We ran BEEF-vdW on a (100) film of Ba3Al2GeSi (about 11 Å thick (on the ordered crystal's own axes), with Cd for the outermost Al) and found that its D(E) averaged from about 0.2 eV below to about 0.2 eV above EF is 0.727 states/eV per atom. When AlLa₃Mg (001) (Cmcm) (8.2 Å thick) is calculated with DFT (r2SCAN), the D(E) averaged from about 0.2 eV below to about 0.2 eV above EF is 1.018 states/eV per atom. We ran DFT (r2SCAN) on Zn₂Ir₂B (100) (P4/mbm) (5.7 Å thick) and found that its D(E) averaged from about 0.2 eV below to about 0.2 eV above EF is 0.453 states/eV per atom. When Sn₃GaSc₂ (001) (I4₁/amd) (15.1 Å thick) is calculated with DFT-PBEsol, the D(E) averaged from about 0.2 eV below to about 0.2 eV above EF is 0.532 states/eV per atom. When InHf₆N (112̄0) (R3̄) (12.6 Å thick) is calculated with HISS, the D(E) averaged from about 0.2 eV below to about 0.2 eV above EF is 0.585 states/eV per atom. We ran hybrid DFT (HSE06) on Ni₂PtCo (I4̄m2) and found that its D(E) averaged from about 0.2 eV below to about 0.2 eV above EF is 0.473 states/eV per atom, its degree of spin polarisation around EF is -60.16 % and its maximum spin magnetic moment on a single atom is 2.254 μ_B. We ran HISS on a (100) film of YPd2Au8 (about 7 Å thick (on the ordered crystal's own axes), with Cu for the outermost Au) (remark: doubtful) and found that its D(E) averaged from about 0.2 eV below to about 0.2 eV above EF is 0.311 states/eV per atom. We ran HSEsol on CoYSb₂ (100) (P4/nmm) (8.5 Å thick) and found that its D(E) averaged from about 0.2 eV below to about 0.2 eV above EF is 0.283 states/eV per atom, its degree of spin polarisation around EF is -25.21 % and its maximum spin magnetic moment on a single atom is 1.758 μ_B. When AlZnAgSc (110) (F4̄3m) (6.8 Å thick) is calculated with DFT (LDA), the D(E) averaged from about 0.2 eV below to about 0.2 eV above EF is 0.653 states/eV per atom. We ran DFT-PBEsol on SnZr₈ (110) (I4/mmm) (13.6 Å thick) and found that its D(E) averaged from about 0.2 eV below to about 0.2 eV above EF is 1.568 states/eV per atom. When CaHf2Ir2 (I4/mmm) is calculated with r2SCAN+SOC, the D(E) averaged from about 0.2 eV below to about 0.2 eV above EF is 0.594 states/eV per atom. We ran DFT-PBEsol on CoRhRu (I4mm) and found that its D(E) averaged from about 0.2 eV below to about 0.2 eV above EF is 1.274 states/eV per atom, its ⟨vF⟩ is 3.750 10⁵ m/s, its degree of spin polarisation around EF is -3.24 %, its isotropic shear modulus μ (Hill approximation) is 170.0 GPa, its isotropic Young's modulus in the Voigt–Reuss–Hill (VRH) scheme is 424.5 GPa and its c11 is 525.7 GPa. We ran DFT (r2SCAN) on the (11-20) surface of ScAuGa (P63/mmc) (8.8 Å film) and found that its D(E) averaged from about 0.2 eV below to about 0.2 eV above EF is 0.541 states/eV per atom. When a (110) film of ZrTiCoPd (about 8 Å thick (on the ordered crystal's own axes)) is calculated with hybrid DFT (HSE06), the D(E) averaged from about 0.2 eV below to about 0.2 eV above EF is 0.586 states/eV per atom. We ran LDA (VWN) on CrV (010) (Cmmm) (10.4 Å thick) and found that its D(E) averaged from about 0.2 eV below to about 0.2 eV above EF is 0.990 states/eV per atom. When AlNbTi (P6₃/mmc) is calculated with DFT-PBEsol, the D(E) averaged from about 0.2 eV below to about 0.2 eV above EF is 0.453 states/eV per atom, the isotropic shear modulus μ (Hill approximation) is 81.40 GPa, the isotropic Young's modulus in the Voigt–Reuss–Hill (VRH) scheme is 206.3 GPa, the c11 is 267.8 GPa, the c12 is 110.0 GPa and the c13 is 63.96 GPa.